First-principles data

We ran r²SCAN on the 12 O atoms (those within 4 Å of the defect) at an O vacancy holding one H (charge +1; as H on metal; the missing O was bonded to 3 In; nearest metals In at 2.0 Å, In at 2.5 Å, Zn at 2.8 Å, In at 2.9 Å and In at 3.3 Å) in amorphous 4:2:3 indium-gallium-zinc oxide (remark: not checked against measurements; a learned potential made the glass; without the cell's charged background, about 0.2 eV higher per unit of positive charge) and found that its mean initial-state O 1s binding-energy shift (relative to the same atoms without the defect) is 0.09 eV.
We ran r²SCAN on the 11 non-hydroxyl O atoms (those within 4 Å of the defect) at interstitial H (charge -1; as a hydroxyl; nearest metals Ga at 2.7 Å, In at 2.7 Å, In at 2.8 Å, In at 2.9 Å and In at 3.1 Å) in amorphous 2:2:1 indium-gallium-zinc oxide (remark: not checked against measurements; a learned potential made the glass; metals trap two of the electrons, and in HSE06 such forms are almost never as stable as charge +1; without the cell's charged background, about 0.2 eV higher per unit of positive charge) and found that its mean initial-state O 1s binding-energy shift (relative to the same atoms without the defect) is 0.06 eV.
We ran r²SCAN on the 10 O atoms (those within 4 Å of the defect) at an O vacancy (charge 0; the missing O was bonded to 1 In, 1 Ga and 2 Zn; nearest metals Ga at 1.5 Å, Zn at 1.5 Å, In at 2.2 Å, Zn at 2.5 Å and Zn at 3.6 Å) in amorphous InGaZnO4 (cooled at 3 K/ps) (remark: not checked against measurements; a learned potential made the glass) and found that its mean initial-state O 1s binding-energy shift (relative to the same atoms without the defect) is 0.04 eV.
We ran PBEsol on HSE06 geometries on the model's 60 O atoms bonded to two Si in the amorphous SiO2 in a stack of nitrided SiO2/4H-SiC(11-20) (remark: atoms' shifts narrowly missed their lab check; one small model of the interface) and found that its mean initial-state O 1s binding-energy shift (relative to the mean line inside the amorphous SiO2) is 0.01 eV, its lowest initial-state O 1s binding-energy shift (relative to the mean line inside the amorphous SiO2) is -0.22 eV and its highest initial-state O 1s binding-energy shift (relative to the mean line inside the amorphous SiO2) is 0.31 eV.
When the 12 O atoms (those within 4 Å of the defect) at an O vacancy holding one H (charge -1; as H on metal; the missing O was bonded to 3 In and 1 Zn; nearest metals Zn at 1.6 Å, In at 2.1 Å, In at 2.2 Å, In at 3.6 Å and In at 3.7 Å) in amorphous 4:1:1 indium-gallium-zinc oxide is calculated with r²SCAN (remark: not checked against measurements; a learned potential made the glass; it may ionize in a larger cell; metals trap two of the electrons, and in HSE06 such forms are almost never as stable as charge +1; includes a lasting rearrangement of the glass; without the cell's charged background, about 0.2 eV higher per unit of positive charge), the mean initial-state O 1s binding-energy shift (relative to the same atoms without the defect) is -0.03 eV.
We ran r²SCAN on the 108 O atoms in a-InGaO (In:Ga = 3:1) (defect-free quenched configuration #1) (remark: not checked against measurements; a learned potential made the glass) and found that its mean initial-state O 1s binding-energy shift (of the 26 bonded to 2 In and 1 Ga, relative to the mean of all) is -0.12 eV, its mean initial-state O 1s binding-energy shift (of the 7 bonded to 2 In and 2 Ga, relative to the mean of all) is 0.43 eV, its mean initial-state O 1s binding-energy shift (of the 14 bonded to 3 In, relative to the mean of all) is -0.28 eV, its mean initial-state O 1s binding-energy shift (of the 18 bonded to 3 In and 1 Ga, relative to the mean of all) is 0.16 eV, its mean initial-state O 1s binding-energy shift (of the 33 bonded to 4 In, relative to the mean of all) is 0.00 eV and its mean initial-state O 1s binding-energy shift (of the 7 bonded to 1 In and 2 Ga, relative to the mean of all) is -0.08 eV.
When the 11 O atoms (those within 4 Å of the defect) at an O vacancy holding one H (charge +1; as H on metal; the missing O was bonded to 1 In and 3 Zn; nearest metals Zn at 1.8 Å, In at 2.1 Å, Zn at 2.3 Å, Zn at 2.5 Å and Zn at 3.6 Å) in amorphous 1:1:2 indium-gallium-zinc oxide is calculated with r²SCAN (remark: not checked against measurements; a learned potential made the glass; without the cell's charged background, about 0.2 eV higher per unit of positive charge), the mean initial-state O 1s binding-energy shift (relative to the same atoms without the defect) is 0.29 eV.
When the 13 O atoms (those within 4 Å of the defect) at an O vacancy (charge +2; the missing O was bonded to 1 In and 3 Zn; nearest metals Zn at 2.0 Å, Zn at 2.0 Å, Zn at 2.3 Å, In at 2.7 Å and In at 3.3 Å) in a-InZnO (In:Zn = 2:1) is calculated with r²SCAN (remark: not checked against measurements; a learned potential made the glass; without the cell's charged background, about 0.2 eV higher per unit of positive charge), the mean initial-state O 1s binding-energy shift (relative to the same atoms without the defect) is 0.23 eV.
We ran PBEsol on HSE06 geometries on the model's 3 O atoms bonded to two Hf and one Si in the amorphous SiO2 in a stack of amorphous Hf0.5Zr0.5O2 on amorphous SiO2 (remark: atoms' shifts narrowly missed their lab check; one small model of the interface; includes this model's interface dipole) and found that its mean initial-state O 1s binding-energy shift (relative to the mean line inside the amorphous Hf0.5Zr0.5O2) is 0.12 eV, its lowest initial-state O 1s binding-energy shift (relative to the mean line inside the amorphous Hf0.5Zr0.5O2) is 0.06 eV and its highest initial-state O 1s binding-energy shift (relative to the mean line inside the amorphous Hf0.5Zr0.5O2) is 0.20 eV.
We ran r²SCAN on the 10 O atoms (those within 4 Å of the defect) at interstitial H (charge -1; as H on metal; nearest metals In at 1.9 Å, In at 2.0 Å, Ga at 2.8 Å, Ga at 3.0 Å and In at 3.1 Å) in amorphous 10:1:1 indium-gallium-zinc oxide (remark: not checked against measurements; a learned potential made the glass; usually not the lowest form at this charge; without the cell's charged background, about 0.2 eV higher per unit of positive charge) and found that its mean initial-state O 1s binding-energy shift (relative to the same atoms without the defect) is -0.15 eV.
We ran PBEsol on r2SCAN geometries on the model's 7 O atoms bonded to two Hf and one Ti in the amorphous HfO2 in a stack of a-HfO2/a-SiO2 MIM structure (TiN(001) electrodes, added O dose of 1.7 × 10¹⁴ atoms/cm²) (remark: atoms' shifts narrowly missed their lab check; one small model of the interface; the shift's zero is unsure by a few tenths of an eV) and found that its mean initial-state O 1s binding-energy shift (relative to the mean line 3 to 5.5 Å from the metal in the amorphous HfO2) is -0.28 eV, its lowest initial-state O 1s binding-energy shift (relative to the mean line 3 to 5.5 Å from the metal in the amorphous HfO2) is -0.46 eV and its highest initial-state O 1s binding-energy shift (relative to the mean line 3 to 5.5 Å from the metal in the amorphous HfO2) is -0.10 eV.
We ran PBEsol on HSE06 geometries on the model's 5 O atoms bonded to one Hf and one Si in the amorphous SiO2 on the channel's upper face in a stack of Al-doped HfO2/SiO2 bilayer on the Si(001) substrate (remark: atoms' shifts narrowly missed their lab check; one small model of the interface) and found that its mean initial-state O 1s binding-energy shift (relative to the mean line inside the amorphous SiO2 on the channel's upper face) is -0.14 eV, its lowest initial-state O 1s binding-energy shift (relative to the mean line inside the amorphous SiO2 on the channel's upper face) is -0.69 eV and its highest initial-state O 1s binding-energy shift (relative to the mean line inside the amorphous SiO2 on the channel's upper face) is 0.24 eV.
When the 20 O atoms (those within 4 Å of the defect) at an O vacancy holding one H (charge -1; as H on metal; the missing O was bonded to 1 In, 1 Ga and 2 Zn; nearest metals Zn at 1.6 Å, In at 1.6 Å, Zn at 2.1 Å, Zn at 2.4 Å and Ga at 2.9 Å) in amorphous 1:1:4 indium-gallium-zinc oxide is calculated with r²SCAN (remark: not checked against measurements; a learned potential made the glass; it may ionize in a larger cell; metals trap two of the electrons, and in HSE06 such forms are almost never as stable as charge +1; without the cell's charged background, about 0.2 eV higher per unit of positive charge), the mean initial-state O 1s binding-energy shift (relative to the same atoms without the defect) is -0.03 eV.
When the 13 O atoms (those within 4 Å of the defect) at an O vacancy holding one H (charge -1; as H on metal; the missing O was bonded to 1 In and 2 Ga; nearest metals Ga at 1.9 Å, In at 2.0 Å, Ga at 2.4 Å, Ga at 3.4 Å and Ga at 3.6 Å) in a-InGaO (In:Ga = 1:5) is calculated with r²SCAN (remark: not checked against measurements; a learned potential made the glass; metals trap two of the electrons, and in HSE06 such forms are almost never as stable as charge +1; without the cell's charged background, about 0.2 eV higher per unit of positive charge), the mean initial-state O 1s binding-energy shift (relative to the same atoms without the defect) is -0.14 eV.
We ran PBEsol on HSE06 geometries on the model's 17 O atoms bonded to two Zr and one Hf in the amorphous Hf0.5Zr0.5O2 in a stack of Hf0.5Zr0.5O2/SiO2 on a (001)-oriented silicon substrate (remark: atoms' shifts narrowly missed their lab check; one small model of the interface; includes this model's interface dipole) and found that its mean initial-state O 1s binding-energy shift (relative to the mean line inside the amorphous SiO2 on the channel's upper face) is -0.09 eV, its lowest initial-state O 1s binding-energy shift (relative to the mean line inside the amorphous SiO2 on the channel's upper face) is -0.48 eV and its highest initial-state O 1s binding-energy shift (relative to the mean line inside the amorphous SiO2 on the channel's upper face) is 0.30 eV.
We ran PBEsol on HSE06 geometries on the model's 7 O atoms bonded to two In, one Ga and one Zn in the amorphous InGaZnO4 in a stack of Al2O3 on InGaZnO4 (both amorphous) (remark: atoms' shifts narrowly missed their lab check; one small model of the interface) and found that its mean initial-state O 1s binding-energy shift (relative to the mean line inside the amorphous InGaZnO4) is 0.10 eV, its lowest initial-state O 1s binding-energy shift (relative to the mean line inside the amorphous InGaZnO4) is -0.30 eV and its highest initial-state O 1s binding-energy shift (relative to the mean line inside the amorphous InGaZnO4) is 0.53 eV.